First-principles data

Formula	Symmetry	System	Method	Remark	Result
outward diffusion of H at the Mo(100) surface	-	the most weakly bound atom of an adsorbed layer of 15.1 H atoms/nm² (12 per cell), with the others left on the surface, from its most stable site up to 2.15 Å deep to that on the surface	r2SCAN+rVV10 on rescaled rev-vdW-DF2 geometries	not checked against measurements	overall electronic energy barrier (w/o ZPVE) 0.17 eV
single Ag adatom on single-layer WSe$_2$ with its in-plane lattice constant expanded by 1.5% in both directions	-	-	rev-vdW-DF2	the same calculation in r2SCAN+rVV10 missed its lab check on metal adatoms	energy of adsorption from the free atom (negative for stable adsorption) -0.597 eV
fluorinated wurtzite ZnO(0001), with 5.6 bridging F per nm²	-	O atom (in C2H3O2; bonded to C, and to Zn of the surface; one of 2 alike) of reacted acetic acid (split into C2H3O2 (on Zn) and H (on F)), adsorbed at a surface density of 0.92 × 10¹⁴ per cm²	r2SCAN+rVV10	the slab has an unscreened polarization field; other products may be lower	oxygen–carbon bond length 1.29 Å; r(O_ads–Zn_surf) 2.11 Å; vertical offset Δz from the highest non-H atom of the pre-adsorption surface 0.4 Å
amorphous multicomponent oxide with In, Ga and Zn cations in a mole ratio of 1:4:1	-	Ga atom (bonded to 4 O; 2.48 Å from the defect) at interstitial H (charge -1; as a hydroxyl; nearest metals Ga at 2.3 Å, Ga at 2.5 Å, Ga at 2.5 Å, Ga at 2.9 Å and In at 3.3 Å)	LAK on r2SCAN geometries	such values missed their lab check; a learned potential made the glass; metals trap two of the electrons, and in HSE06 such forms are almost never as stable as charge +1; includes a lasting rearrangement of the glass	⁷¹Ga C_Q -11.4 MHz
surface of amorphous Al$_2$O$_3$, initially clean, with HBr adsorbed at an areal density of 2.7 nm⁻²	-	in-plane supercell area: 1.11 nm2	r2SCAN+rVV10	a rebuilt layer, which a real surface needn't reach; one patch of a glass that a learned potential made	mean Bader charge before modification of surface Al bonded to 1 Br of the added atoms 2.56 e; post-modification mean Bader charge of surface Al bound to 1 added Br 2.55 e; d$_{bb}$(Al–O), mean over intact back bonds, before modification, surface Al bonded to 1 added Br 1.737 Å; average backbond length to O after the modification for surface Al bound to 1 of the added Br (intact backbonds only) 1.818 Å
amorphous multicomponent oxide with In, Ga and Zn cations in a mole ratio of 2:3:1	-	In atom (bonded to 5 O; to 6 O without the defect; 3.58 Å from the defect) at interstitial H (charge -1; as a hydroxyl; nearest metals Zn at 2.4 Å, Ga at 2.6 Å, In at 2.7 Å, In at 2.8 Å and Ga at 3.0 Å)	LAK on r2SCAN geometries	such values missed their lab check, which had only other elements; a learned potential made the glass; it may ionize in a larger cell; metals trap two of the electrons, and in HSE06 such forms are almost never as stable as charge +1	¹¹⁵In quadrupole coupling C_Q (eQV_zz/h) -309 MHz
CH$_3$NC(CH$_3$)(O)O* → CH$_3$NC(CH$_3$)O* + O* on Cu(111)	-	-	harmonic transition-state theory on rev-vdW-DF2	this method missed its lab check on barriers	log10(k$_f$/s⁻¹) at 200 °C 11.4; log10(k$_f$/s⁻¹) at 300 °C 11.7; log10(k$_f$/s⁻¹) at 400 °C 11.9; log10 of the reverse reaction rate per site in s⁻¹ at unit coverages and 300 °C 0.4
HfZrO$_4$ (HZO)	Pc, no. 7	vacancy-gallium pair (Vac$_{\mathrm{O}}$–Ga$_{\mathrm{Hf}}$), polar orthorhombic phase, alternating Hf/Zr (001) layers, charge state +2, S = 1/2, O site coordinated by 2 Hf and 1 Zr (average distance 2.11 Å), approximately C1 symmetry	r2SCAN on HSE06 geometries	-	total net spin on gallium atoms -0.01 electrons; total net spin on hafnium atoms -0.01 electrons; total net spin on oxygen atoms 1.04 electrons; total net spin on zirconium atoms -0.02 electrons
substitution step from [RuO(OH)$_4$] + C$_3$H$_4$O$_4$ to [RuO$_2$(C$_3$H$_3$O$_4$)(OH)(H$_2$O)] + H$_2$O in water	-	ligand, in any protonation state: malonate	r2SCAN-D4/SMD//B3LYP-D4 with 12 explicit outer waters	not checked against measurements, and ωB97M-V/SMD's mean absolute error on binding constants is 2.5 log units; a structure keeps a stray imaginary mode	log_10 K (25 °C) 3.1
β-silicon nitride	-	iridium interstitial (Ir$_{\mathrm{i}}$), net charge +2, spin state S = 1/2, defect symmetry ~Ci	r2SCAN on HSE06 geometries	-	total net spin on iridium atoms 0.72 electrons; total net spin on nitrogen atoms 0.27 electrons; total net spin on silicon atoms 0.01 electrons
Ir (iridium)	Fm$\bar{3}$m, no. 225	decohesion at a (111) layer of tellurium atoms substituting for iridium, Te coverage 3.91 atoms nm⁻² or 1 per 4 primitive 1×1 cells, no net cell charge, cleavage through a 2.22 Å interlayer gap	PBEsol on rescaled r2SCAN geometries	the same calculation in r2SCAN missed its lab check	relaxed ΔW$_{sep}$ per Te atom (bulk-to-surface E$_{seg}$, negative if embrittling) -3.04 eV; relative shift of the relaxed separation work from the pure-crystal value -36.0 %
additional C atom in a-Ru$_{37}$Ta$_{37}$N$_{26}$	-	in one cell, at the highest saddle of the easiest endless path, with nearby atoms Ru 1.86, Ru 1.87, Ta 2.10, Ru 2.18 Å away	r²SCAN	a learned potential made the glass	QTAIM charge on C -0.97 e; estimated partial volume per C atom 9.7 Å³; maximum host-atom displacement (Ru atom) 0.46 Å
(110) surface of ZnF$_2$	-	ligand transfer F* + SiCl3(CH3) → Cl* + SiFCl2(CH3), which hands Cl to a top Zn atom (originally bonded to 5 F), in-plane supercell area: 1.65 nm2	transition-state theory on RPBE//r2SCAN+rVV10	r2SCAN+rVV10 missed its lab check on barriers	log10 of the reaction rate per free site (s⁻¹) from the gas at 1 Torr and 150 °C -12.5; log10 of the reaction rate per free site (s⁻¹) from the gas at 1 Torr and 250 °C -10.0; log10 of the reaction rate per free site (s⁻¹) from the gas at 1 Torr and 350 °C -8.3
bare h-La$_2$O$_3$(0001)	-	surface O atom (bonded to 4 La; 0.8 Å below the adsorbate-free surface's top heavy atom) beside reacted XeF2 (split into Xe (on La) and 2 × F (on La)), adsorbed at a surface density of 0.83 × 10¹⁴ per cm²	r2SCAN ΔSCF on r2SCAN+rVV10 geometries	its lab check passed, but had no case like this; the substrate's O line converged slowly; other products may be lower	initial-state component of the O 1s binding energy shift with respect to the substrate line -0.04 eV
cobalt replacing nickel at a Σ9 (221)/[1$\bar{1}$0] symmetrical tilt grain boundary in NiAl with the CsCl structure	-	number of solute atoms per unit GB area = 4.06 nm⁻²	GGA-PBEsol	a lower structure may exist; the solute's site lies off the boundary plane; the functionals differ on the solute's moment	local magnetic moment on the Co solute 0.00 Bohr magnetons
chlorinated rutile TiO2(110), with 2.6 terminal Cl and 2.6 bridging Cl per nm²	-	F atom (bonded to 2 Ti of the surface) of reacted F2 (split into 2 × F (on Ti)), adsorbed at a surface density of 0.87 × 10¹⁴ per cm²	r2SCAN ΔSCF on r2SCAN+rVV10 geometries	not checked against measurements; other products may be lower	F 1s core-electron binding energy shift (ΔCEBE) relative to F bound to F in an isolated F$_2$ molecule -5.63 eV; F 1s core-level shift in the initial-state approximation (referenced to F bonded to F in gas-phase F$_2$) -2.05 eV; final-state part of ΔBE(F 1s) vs. F bonded to F in F$_2$(g) -3.58 eV
fluorinated monoclinic HfO2(001), with 7.6 bridging F per nm²	-	C atom (bonded to 2 H, C and Zn) of intact adsorbed ZnEt2, coverage 0.95 per nm²	r2SCAN ΔSCF on r2SCAN+rVV10 geometries	not checked against measurements; one of several forms of this termination; the surface is metastable, as it has a lower form	core-level C 1s binding-energy shift relative to C bonded to 2 H, C and Zn in gaseous ZnEt2 -0.39 eV; initial-state C 1s CLS relative to C bonded to 2 H, C and Zn in gas-phase DEZn 0.62 eV; final-state (screening) part of the C 1s shift (relative to C bonded to 2 H, C and Zn in gaseous ZnEt2) -1.01 eV
gallium zinc oxide (amorphous, 1 Ga per 1 Zn)	-	Ga atom (neighbours O at 1.85, 1.87 and 1.91 Å; H at 1.55 Å; nearest metal Ga at 3.09 Å; 1.55 Å from the defect) at interstitial H (charge -1; as H on metal; nearest metals Ga at 1.6 Å, Ga at 2.5 Å, Zn at 2.7 Å, Ga at 2.8 Å and Zn at 3.0 Å)	LAK on r2SCAN geometries	such values missed their lab check; a learned potential made the glass; usually not the lowest form at this charge; includes a lasting rearrangement of the glass	⁷¹Ga C_Q -23.1 MHz; EFG asymmetry parameter η 0.28
TiC (titanium monocarbide)	Fm$\bar{3}$m, no. 225	germanium diffusion by exchange with a vacancy, replacing carbon, with a carbon-site vacancy as its partner	optB86b-vdW on r2SCAN geometries	not checked against measurements; activation energies built on it missed their lab check	barrier to long-range 3D migration 2.66 eV; maximum saddle-point energy of the dopant-moving jumps, with the lowest dopant–vacancy pair as zero 2.26 eV
tetragonal (P42/nmc) ZrO2 with Mg on 3.12% of the cation sites, compensating vacancies on 1.56% of the O sites and uncompensated vacancies on 3.12% of the O sites	-	stress-free, one quasi-random Zr31MgO61 cell	r2SCAN+rVV10	-	Z*(Mg), mean 2.39 e; Z*(Zr), mean 5.30 e; Z*(O), mean -2.73 e
gaseous SnMe3I	-	name: iodotrimethyltin	binary-encounter-Bethe (BEB) theory on G0W0 levels//ωB97X-D3(BJ)	not checked against measurements	electron energy at the peak of the ionisation cross section 61 eV
elementary step SiH$_2$Br* + * → SiH$_2$* + Br* on Mo$_5$Si$_3$(110) with Si termination	-	-	harmonic transition-state theory on optB88-vdW//rev-vdW-DF2	the same calculation in rev-vdW-DF2 missed its lab check on barriers	log10(k$_f$/s⁻¹) at 200 °C 4.7; log10(k$_f$/s⁻¹) at 300 °C 6.1; log10(k$_f$/s⁻¹) at 400 °C 7.1; log10 of the reverse reaction rate per site in s⁻¹ at unit coverages and 300 °C 3.1
an adatom of Pt on free-standing monolayer GaSe	-	-	dielectric-dependent range-separated hybrid r2SCAN	the same atoms are lower as another defect; such values missed their lab check	E(1+/0) - E$_{VBM}$ 0.52 eV; donor ionization energy (1+/0) 3.22 eV; ε(+1/0) − E$_{vac}$ -6.28 eV; acceptor ionization energy (0/1−) 2.94 eV; E$_{CBM}$ - E(0/1−) 0.80 eV; ε(0/-1) − E$_{vac}$ -3.85 eV
clean Ge(100)-p(2×2) with buckled dimers	-	C atom (bonded to 2 C and F; one of 2 alike) of intact adsorbed hexafluorobutadiene, adsorbed at a surface density of 0.78 × 10¹⁴ per cm²	r2SCAN on r2SCAN+rVV10 geometries	less sure, as electrons probably drifted into a level that the hole pulls down	Bader charge of C with the core hole (hole charge included) -0.52 e; change in adsorbate Bader electron population from the ground state to the core-hole state (overestimates electron transfer) 0.41
Ru(0001) with 1 ML of H in fcc sites	-	N atom (in a molecule with no bond to the surface; bonded to 2 C and Si) of intact adsorbed trimethyl(pyrrolidino)silane, adsorbed at a surface density of 0.99 × 10¹⁴ per cm²	r2SCAN on r2SCAN+rVV10 geometries	the hole is probably overscreened in this small cell	Bader charge of N with the core hole (hole charge included) -1.30 e; change in adsorbate Bader electron population from the ground state to the core-hole state (overestimates electron transfer) 0.24
rutile GeO$_2$, clean (110) surface	-	ordered monolayer of the alcohol C10H5F17O (R-OH → RO* + H*, R = 1H,1H,2H,2H-perfluorodecyl, H* on a surface anion)	r2SCAN+rVV10 on rev-vdW-DF2 geometries	not checked against measurements; sensitive to the slab's thickness; a small difference, which magnifies errors	grafting energy per additional molecule between grafting densities of 2.24 and 2.80 nm⁻² (negative = favourable) -2.5 eV
β-ZrF$_4$(100) + 1 ZrF$_4$ unit	-	reaction Zr(HCOO)3* + F* + HCOOH(g) → Zr(HCOO)4* + HF(g) at the added Zr atom (originally bonded to 6 F), in-plane supercell area: 1.54 nm2	rev-vdW-DF2//r2SCAN+rVV10	not checked against measurements	reaction energy of the ligand's uptake 0.16 eV
Si-Cl cleavage in Si(SiH$_3$)$_3$-Cl by F⁻ (halogen-etched Si cluster model, aqueous)	-	1 explicit waters beyond the reactants, c(etchant) = 1 mol/L, associative	PBE0-D3(BJ)/SMD//B3LYP-D4	this method missed its lab check; the change with temperature is unreliable; rough, as its top isn't a saddle; with so few waters the barrier may be far off	log10 k (Eyring, per bond, k in s⁻¹, 80 °C, 1 M etchant) 7.6
polar orthorhombic (Pca21) HfO$_2$ with Lu on 6.25% of the cation sites and compensating vacancies on 1.56% of the O sites	-	in-plane lattice fixed to the polar phase's (111) plane at -2% biaxial strain, most stable orientation of this phase, one Hf$_{30}$Lu$_2$O$_{63}$ special quasirandom structure	r²SCAN	not checked against measurements	min(a$_{pc}$, b$_{pc}$, c$_{pc}$) 5.017 Å; length of the middle pseudocubic axis 5.050 Å; largest of the three pseudocubic cell lengths 5.205 Å
La/Na co-substituted Sr$_4$Ti$_3$O$_{10}$ (Ruddlesden-Popper phase, 1 La and 1 Na replacing Sr in 2 f.u.)	-	lowest-energy configuration found, zero stress, space group P1	DD-PBE0 on r2SCAN+rVV10 geometries	not checked against measurements; the Ruddlesden-Popper cell can't hold tilts that may lower it	computed band gap E$_g$ 3.6 eV
wurtzite GaN	P63mc	Al on Ga's site next to interstitial F, charge 0, spin 1/2, about Cs symmetry, nucleus: N with 3 Ga at 1.88 to 1.94 Å and 1 F at 2.10 Å, with the most spin	DD-PBE0 on HSE06 geometries	this charge is never the stable one	isotropic part of the nitrogen-14 hyperfine tensor 29.9 MHz; dipolar hyperfine coupling T of ¹⁴N (A∥ = A$_{iso}$ + 2T) 38.8 MHz; ¹⁴N nuclear quadrupole coupling constant 3.78 MHz; local spin population from Voronoi analysis 0.780 electrons
the aqueous cleavage of the Sn-O bond of Sn(OH)3-OGa(OH)2(H2O) (a cluster model of an oxide of In, Ga, Zn or Sn, such as IGZO or ITO) by HF2⁻	-	3 further explicit waters, etchant at 1 mol/L, a path on which the metal first binds the new group	LC-ωPBE-D3(BJ)/SMD//B3LYP-D4	this method missed its lab check; the change with temperature is unreliable; the metal has fewer neighbors than in many solids, so may react far more easily than its film; the metal may hold too few waters; ωB97M-V's barriers on metals are below measured ones; forms with a further bridge, which can be much lower, were left out	log10 k (Eyring, per bond, k in s⁻¹, 80 °C, 1 M etchant) 7.2